Simulation summary

formula & space group & functional & remark & result \\
\hline
Zn6S4SeTe & P3m1 & PET-OMat-S (machine-learned potential) & - & lowest optical phonon at the zone centre (negative if imaginary) 32.76 cm⁻¹; mean lattice thermal conductivity at 300 K 7.053 W/(m K); lattice thermal conductivity across the c axis at 300 K 8.023 W/(m K); lattice thermal conductivity along the c axis at 300 K 5.114 W/(m K); mean lattice thermal conductivity at 300 K with a single isotope of each element 7.303 W/(m K) \\
GaCuAu4As & P4/mmm & r2SCAN+SOC & - & volume 17.5 Å³/atom \\
ordered InP0.8Sb0.2 & Cm & PBEsol & - & volume 27.0 Å³/atom \\
ordered Ga0.8Al0.2P & Imm2 & PBEsol & doubtful & mean electron mass 0.36 m_e \\